Computed values

LiNiVO4 [Imma] (element: O) was studied in r2SCAN+U, where its O vacancy formation energy E_vac at the surface equals 4.34 eV.
Ca2FeCrO5 [Pmc2_1] (element: O) was studied in r2SCAN+U, where its O vacancy formation energy E_vac at the surface equals 3.71 eV.